## Cs$_2$Rb$_2$BeP$_2$ [R$\bar{3}$m]
HSE06 under pressure (with r2SCAN+rVV10's cells and pressures) results
volume deformation potential a$_V$ of the smallest direct HSE06 gap: -4.40 eV

## AcNi$_2$Al$_5$ [Immm]
r2SCAN results
atomic volume: 17.6 Å³/atom

## Ba$_3$N$_2$(CN$_2$)$_2$ [C2/m]
r2SCANh results
calculated smallest direct band-gap energy E$_g$,dir: 1.18 eV
density ρ: 3.86 g cm⁻³

## LiAg$_2$FeF$_6$ [Fm$\bar{3}$m]
r2SCAN+U results
calculated E$_g$: 2.74 eV